Calculated properties

| crystal | case | theory | remark | result |
|---|---|---|---|---|
| Ta3 cluster on freestanding monolayer MoS$_{2}$ with one in 16 top S atoms missing | lowest form found, unreacted with the surface | rev-vdW-DF2 | the same calculation in r2SCAN+rVV10 missed its lab check; rests on an intact structure that is metastable against reacting with the surface; the flat form isn't level | formation energy per atom relative to the bulk metal 2.39 eV; average energy per atom needed to remove all atoms of the cluster from the surface to vacuum as free atoms 5.87 eV |
| 3-atom Mo cluster on CH$_{3}$-terminated Si(111), with one CH$_{3}$ per top-layer Si atom | lowest form found, unreacted with the surface | r2SCAN+rVV10 | this method missed its lab check; rests on an intact structure that is metastable against reacting with the surface | formation energy per atom relative to the bulk metal 4.36 eV; average energy per atom needed to remove all atoms of the cluster from the surface to vacuum as free atoms 1.63 eV |
| a 6-atom Rh cluster on bare TiN(111), ending in Ti | lowest form found, unreacted with the surface | RPBE | the same calculation in r2SCAN+rVV10 missed its lab check; a larger cell may hold a lower, longer shape; the slab's magnetism may be an artefact | formation energy per atom relative to the bulk metal -0.81 eV; average energy per atom needed to remove all atoms of the cluster from the surface to vacuum as free atoms 5.80 eV; E$_{frag}$ (4 + 2 atoms, fragments adsorbed) -0.09 eV; E$_{frag}$ (3 + 3 atoms, fragments adsorbed) -0.14 eV |
| cluster of 5 molybdenum atoms on the (101) face of α-cristobalite SiO$_{2}$ bearing 4.9 silicon-bound CH$_{3}$ groups per square nanometer | lowest form found, unreacted with the surface | DFT-PBEsol | the same calculation in r2SCAN+rVV10 missed its lab check | formation energy per atom relative to the bulk metal 3.38 eV; average energy per atom needed to remove all atoms of the cluster from the surface to vacuum as free atoms 3.74 eV |